Q: What does ωB97X-V give for the activated complex in the gas-phase protolytic reaction between WH₂(O)F₂ and H₂ that yields WH₃(O)F and HF (singlet pathway)?
A: The incipient H–F bond distance is 1.17 Å and the H–F Mayer bond order (forming bond) is 0.42.

Task: estimate the hybrid DFT (HSE06) result for a Re dopant on a Mg site in ordered Mg₀.₅Zn₀.₅O in Pmc2₁ (alloy with an ordered atomic arrangement).
Answer: PL FWHM (300 K, hole capture, initial charge +2) 0.67 eV

Q: What does rev-vdW-DF2 give for the band of the bend of OH bonded to Hf and La (mixed with the bend of OH bonded to three La; one mode per cell) at the reacting site after the step O-H* + O-HfCl3* → (O)2HfCl2* + HCl (earlier: HfCl4 binds at O-H and loses Cl as HCl) on hydroxylated hexagonal La₂O₃(0001) with 10.0 × 10¹⁴ OH per cm² (cell covering 1.2 square nanometres) (remark: such values missed their lab check in r2SCAN+rVV10; one of several forms of this termination; the product may have lower forms)?
A: The vibrational frequency in the harmonic approximation is 639 1/cm.

Task: estimate the HSE06 on r²SCAN geometries result for an O atom (bonded to 5 Zn at 1.96 to 2.37 Å) in amorphous Ga-Zn-O with Ga:Zn = 1:5 (quenched sample no. 6, free of defects) (remark: such values missed their lab check; a learned potential made the glass).
Answer: C_Q(¹⁷O) -2.70 MHz

Q: What does DFT (r2SCAN) give for vacancy-mediated Sb diffusion in palladium silicide in P6̄2m (substitutional on the Pd site, paired with a Pd vacancy, chemical potentials limited by the elemental phases or spontaneous vacancy formation, competing compounds neglected) (remark: this method missed its lab check; the whole cell distorts, so it may depend on the cell's size; an upper bound; diffusion in real samples may be far faster)?
A: The Pd-rich activation energy for diffusion via equilibrium vacancies is 2.43 eV and the Si-rich activation energy for diffusion via equilibrium vacancies is 1.39 eV.

Q: What does r²SCAN ΔSCF give for a Ga atom (neighbours O at 1.82, 1.93 and 1.94 Å; H at 1.54 Å; nearest metal Zn at 3.09 Å; 1.54 Å from the defect) at an O vacancy holding one H (charge +1; as H on metal; the missing O was bonded to 2 Ga and 1 Zn; nearest metals Ga at 1.8 Å, Ga at 2.7 Å, Zn at 3.0 Å, Zn at 3.5 Å and Ga at 3.6 Å) in amorphous Ga-Zn-O with Ga:Zn = 1:1 (remark: not checked against measurements; a learned potential made the glass; without the cell's charged background, about 0.2 eV higher per unit of positive charge)?
A: The gallium 2p core-level binding energy minus its mean value in the film without defects is 0.43 eV.

Q: What does PBEsol ΔSCF on r²SCAN geometries give for a S dopant on an O site paired with a Sn dopant on a Hf site in monoclinic hafnium oxide (charge 0, on the O site with 3 Hf at 2.04 to 2.14 Å, atom: Hf with 6 O at 2.04 to 2.28 Å and 1 S at 2.52 Å, 2.5 Å from the defect) (remark: such values missed their lab check, which had only other elements; the frozen core may make Hf's shifts 10 to 20% too large)?
A: The Hf 4f core-level shift relative to the perfect crystal is -0.19 eV.

Task: estimate the DFT (r2SCAN) result for sulfur on the nitrogen sublattice at a threading edge dislocation with b = 1/3⟨11-20⟩ in gallium nitride in P6₃mc (Burgers vector 1/3⟨11-20⟩, line along [0001], glide plane (1-100), core structure: 8 ring, one defect per 10.4 Å of line) (remark: this method missed its lab check in Si; the clean core has a lower form, which was corrected for; the core shifts or is rebuilt, so it depends on the defects' spacing).
Answer: E_b to the dislocation (E_b > 0 attractive), E_F − E_VBM = 0.5 eV 2.04 eV and E_b to the dislocation (E_b > 0 attractive), E_F − E_VBM = 2.03 eV 3.03 eV

Task: estimate the TASK on r²SCAN geometries result for Se-doped GaAlAs₂ (P-4m2, 1.56% of As sites substituted, 3.4×10²⁰ cm⁻³) (non-SOC calculation, ordered alloy host at its undoped r2SCAN lattice constants, periodic neutral impurity array) (remark: not checked against measurements).
Answer: E(lowest split CBM level, doped) − E_CBM(undoped) -0.083 eV, spectral weight carried by the lowest level arising from the conduction-band-edge splitting 44 %, energy of the second-lowest split conduction-band-edge level in the doped crystal relative to the undoped edge -0.026 eV and spectral weight (split conduction band edge, 2nd-lowest level) 49 %

Task: estimate the rev-vdW-DF2 result for the transition state for diffusion of S into the Si-terminated MnP-type RhSi(011) surface (lattice parameters b < a < c, 1.3 S atoms per nm², between the most stable sites in the 0–2.15 Å and 2.15–4.3 Å depth ranges) (remark: a whole plane shifted sideways, so it may depend on the slab's size; the saddle leads to a state with a displaced host atom).
Answer: S height above the topmost atoms of the clean surface -3.81 Å, shortest d(S–Si) 2.16 Å, shortest d(S–Rh) 2.25 Å and Bader charge on S -0.80 e

Q: What does DFT (PBEsol) give for wurtzite GaN with Ca on 16.7% of the cation sites and Si on 16.7% of the cation sites ((0001) film at 0% biaxial strain, one quasi-random Ga32Ca8Si8N48 cell) (remark: the same calculation in r2SCAN+rVV10 missed its lab check)?
A: The ordinary component of the high-frequency dielectric tensor, E ⊥ c is 5.82 and the extraordinary component of the high-frequency dielectric tensor, E ∥ c is 5.93.

Q: What does RPBE on r²SCAN geometries give for a neutral Ru vacancy in RuSi in Pm-3m (rich limits set by the pure elements or spontaneous vacancies, ignoring other compounds) (remark: not checked against measurements)?
A: The Ru-rich formation energy is 1.13 eV and the Si-rich formation energy is 0.66 eV.

Q: What does RPBE on rescaled r²SCAN geometries give for a pair of substitutional titanium (replacing rhodium) and interstitial nitrogen atoms in rhodium in Fm3̄m (separated by 2.03 Å, 4 host atoms adjacent to both, 5 Rh around N, 108-site supercell) (remark: not checked against measurements; the interaction reaches far, so further shells and periodic images may matter)?
A: The binding energy (positive for attraction) is 0.355 eV.

Q: What does HSE06 (partly with r²SCAN force constants) + T-matrix give for Cl on O's site in alpha-Al2O3 in R-3c (charge +1) (remark: not checked against measurements; the defect's scattering is probably a little low; a charged defect's resonance can depend on the cell's size)?
A: The lowest frequency of resonant phonon scattering, identified from phase shifts, sharp or broad is 6.0 THz.

Q: What does rev-vdW-DF2 give for C2H5 adsorbed on Mo(110) precovered with 5.3 I per nm² (1.12 nm² cell)?
A: The shortest interfacial C–Mo bond, adsorbate C to surface Mo is 2.33 Å, the shortest interfacial H–Mo bond, adsorbate H to surface Mo is 2.02 Å, the max. C-H bond length (adsorbate) is 1.16 Å and the d(C–C) in the adsorbate is 1.53 Å.

Q: What does transition-state theory on RPBE-D3(0) on r²SCAN+rVV10 geometries give for one He atom on free-standing monolayer 1H-MoS2 with a vacancy of one Mo and all its six S neighbours (remark: not checked against measurements; the empty opening is metastable; rough, by a factor of ten or more; no tunnelling)?
A: The log10 of the number of permeation-barrier crossings per pore per second from feed gas at 1 bar and 25 °C is 0.6 and the log10 of the number of permeation-barrier crossings per pore per second from feed gas at 1 bar and 400 °C is 4.5.

Task: estimate the r²SCAN + T-matrix and Boltzmann transport result for a W dopant on a C site in 4H-silicon carbide (4H, W on the C(h) site, off-center (interstitial–vacancy-like), q = +3, 1 unpaired electron, 1×10²⁰ cm⁻³, no free-carrier scattering) (remark: this method missed its lab check on dopants that give free carriers; the defect's scattering is probably a little low; leaves out scattering by the defect's spin or reorientation).
Answer: average phonon-defect relaxation rate 1/τ at 2 THz, force-constant change only 0.74 ns⁻¹, average phonon-defect relaxation rate 1/τ at 3 THz, force-constant change only 5.8 ns⁻¹, average phonon-defect relaxation rate 1/τ at 4 THz, force-constant change only 63 ns⁻¹, average phonon-defect relaxation rate 1/τ at 6 THz, force-constant change only 78 ns⁻¹, average phonon-defect relaxation rate 1/τ at 8 THz, force-constant change only 200 ns⁻¹ and average phonon-defect relaxation rate 1/τ at 12 THz, force-constant change only 220 ns⁻¹

Q: What does HSE06 ΔSCF on r²SCAN geometries give for an O atom (of a hydroxyl; neighbours Zn at 2.02 Å (which has 5 O), In at 2.19 Å (6 O), In at 2.56 Å (5 O); H at 0.981 Å; 0.98 Å from the defect) at two interstitial H from a split H2 (charge 0; as one H on metal and a hydroxyl; the metals nearest to either H are In at 1.7 Å, Zn at 2.5 Å, Ga at 2.6 Å, In at 2.6 Å and Ga at 3.0 Å) in amorphous phase of In-Ga-Zn-O with 2:1:1 cation stoichiometry (remark: a learned potential made the glass; the structure isn't a minimum in HSE06)?
A: The oxygen 1s core-level binding energy minus its mean value in the film without defects is 1.49 eV.

Task: estimate the HISS result for a substitutional S impurity paired with interstitial H in cubic diamond (carbon) (spin state with total moment 1 μB for defect charge 0 and 0 μB for defect charge -1) (remark: such barriers missed their lab check, and real ones can be far lower).
Answer: classical electron capture barrier at charge 0 from the configuration coordinate diagram 0.03 eV and Marcus activation energy for electron capture by the defect in charge state 0 0.03 eV

Q: What does r²SCAN+rVV10 give for the reaction N-AlMe2* + H → N-AlMe(CH2)* + H2 (hydrogen abstraction by a radical; following N-H* + AlMe3 → N-AlMe2* + CH4; the grafted Al is bonded to one N and one NH2 of the surface) on NH₂/H-terminated AlN(101̄0) (one NH₂ per surface Al, one H per surface N) (calculated in a cell of 0.93 square nanometers)?
A: The ZPE contribution to E_a (from the adsorbed state) is -0.14 eV and the vibrational zero-point contribution to the adsorption energy ΔE_ads in the pre-reaction complex is 0.09 eV.

Q: What does DFT (r2SCAN) give for an Al vacancy near the interface of Si₃N₄ on the polar faces of Al₀.₂₅Ga₀.₇₅N (d = 3.9 Å from interface 2 into Al₀.₂₅Ga₀.₇₅N, (0001̄) N-face of Al₀.₂₅Ga₀.₇₅N abutting Si₃N₄, NN: 4 N) (remark: one site in one model; shallow levels aren't counted; a nearby site is lower; a lower state of another sort isn't counted; the defect moves or rebonds away from this site)?
A: The equilibrium charge state with E_F = E_VBM of Al₀.₂₅Ga₀.₇₅N is 3 e and the thermodynamically stable charge state at E_F = E_CBM in Al₀.₂₅Ga₀.₇₅N is -3 e.

Q: What does ωB97M-V//ωB97X-D3(BJ) give for the gas-phase ion-pair formation e⁻ + TiCl3(hfac) → TiCl2(hfac)⁺ + Cl⁻ + e⁻ (hfac: hexafluoroacetylacetonato) (remark: not checked against measurements)?
A: The thermochemical threshold at 0 K is 7.26 eV.

Q: What does harmonic transition-state theory on RPBE//rev-vdW-DF2 give for the reaction Hf(CH3O)(MeCp)2(CH3)* → Hf(cyclo[C(CH2)CHCHCHCH])(CH3O)(MeCp)(CH3)* + H* on Si-terminated HfSi(210) (axes b < c < a) (remark: the reactant is unbound in this method, so this means little)?
A: The decadic logarithm of the forward rate coefficient in s⁻¹ at 200 °C is 0.5, the decadic logarithm of the forward rate coefficient in s⁻¹ at 300 °C is 2.6 and the decadic logarithm of the forward rate coefficient in s⁻¹ at 400 °C is 4.1.

Q: What does DFT (r2SCAN) give for an extra O atom in amorphous Ti47N33O20 (in one cell, at the highest saddle of the easiest endless path, with nearby atoms Ti 2.02, Ti 2.02, Ti 2.28 Å away) (remark: a learned potential made the glass; no mode is imaginary here, as the unstable one also moves the host)?
A: The O vibrational frequency (frozen host, lowest of three modes) is 96 1/cm, the vibrational wavenumber of O in the frozen host (intermediate of three modes) is 419 1/cm and the vibrational frequency ν_max of O (highest of 3 modes, fixed host) is 485 1/cm.

Task: estimate the LC-ωPBE-D3(BJ)/SMD//B3LYP-D4 result for the splitting of the SiF₂-Si bond by NH₂O⁻ at a (100)-type edge atom of a water-solvated ten-atom silicon cage with dangling bonds saturated by hydrogen (with 3 extra explicit water molecules and 1 M etchant, via an associative route) (remark: this method missed its lab check).
Answer: ΔG‡(25 °C, largest rise from reactants or any earlier minimum) 35.8 kJ/mol and common logarithm of the transition-state theory (TST) rate per bond per second in 1 molar etchant at 25 °C 6.5

Task: estimate the r²SCAN+rVV10 result for a surface Pd atom (bonded to 9 Pd, and to C and Mo of the adsorbate; level with the adsorbate-free surface's top heavy atom; one of 2 alike) beside reacted Mo(CO)6 (split into C5MoO5 (on Pd) and CO (on Pd)) on adsorbate-free Pd (111) facet (adsorption density 0.95 nm⁻²) (remark: other products may be lower).
Answer: shortest Pd-Pd bond distance 2.71 Å, largest bonded Pd–Pd distance 2.91 Å, Pd–C(ads) bond length 2.23 Å and Pd–Mo(ads) bond length 2.64 Å

Task: estimate the HSE06 on r²SCAN geometries result for cubic BN (F-43m) doped with Zn on 3.12% of the B sites (2.7×10²¹ cm⁻³) (neutral dopants on a regular lattice, r2SCAN cell of the dopant-free crystal, SOC off) (remark: not checked against measurements; unreliable, as the coarse k-mesh may polarize the carriers falsely; its carriers are neither clearly free nor bound).
Answer: spin splitting at the bottom of the conduction band (E_minority − E_majority) 0.010 eV

Q: What does TASK on r²SCAN geometries give for Zn-doped InAlP₂ (P-4m2, 3.12% of In sites substituted, 3.4×10²⁰ cm⁻³) (non-SOC calculation, ordered alloy host at its undoped r2SCAN lattice constants, periodic neutral impurity array) (remark: the same calculation in HSE06 missed its lab check)?
A: The hole conductivity effective mass is 0.594 mₑ and the intraband plasma frequency is 0.888 eV.

Task: estimate the DFT (r2SCAN) result for a Li dopant on a Si site in iridium monosilicide in Pnma (chemical-potential range limited by precipitation of the pure elements or by vacancies forming spontaneously, without other compounds as competing phases) (remark: not checked against measurements).
Answer: dissolution energy of Li from bulk Li (Ir-rich) 0.45 eV and dissolution energy of Li from bulk Li (Si-rich) 1.91 eV

Q: What does transition-state theory on PBEsol with r²SCAN+rVV10's prefactor give for a single bismuth adatom at the B-type step edge, with its triangular microfacet, on silver (111) (remark: the same calculation in r2SCAN+rVV10 missed its lab check on barriers; the prefactor is assumed, and may be tenfold off; only a scale, as the barrier is under 3 kT)?
A: The interlayer mass-transport rate per path, exchange mechanism, downward, at 25 °C is 5.3e+11 s⁻¹, the interlayer mass-transport rate per path, exchange mechanism, downward, at 100 °C is 6.3e+11 s⁻¹, the interlayer mass-transport rate per path, exchange mechanism, downward, at 250 °C is 7.6e+11 s⁻¹ and the interlayer mass-transport rate per path, exchange mechanism, downward, at 400 °C is 8.4e+11 s⁻¹.

Task: estimate the DFT (PBEsol) result for wurtzite AlN with Zr on 6.25% of the cation sites and compensating vacancies on 2.08% of the cation sites ((0001) film at -3% biaxial strain, one quasi-random Al44Zr3N48 cell, uniform polarization reversal through the layered hexagonal structure) (remark: not checked against measurements).
Answer: energy barrier to polarisation reversal, ΔE_b 511.9 meV per formula unit, energy of the polarization-reversed state with respect to the starting state, for a fixed dopant arrangement 0.2 meV per formula unit and ½ΔP on switching, c-axis component 141.8 μC cm⁻²

Q: What does BEEF-vdW on rev-vdW-DF2 geometries give for an ordered monolayer of the carboxylic acid C13H26O2 (R-COOH → RCOO* + ½ H2, R = dodecyl) on Ir(111) (clean surface) (coverage 3.93 molecules nm⁻², 1 per surface cell) (remark: not checked against measurements)?
A: The work function Φ of the uncoated substrate is 5.71 eV.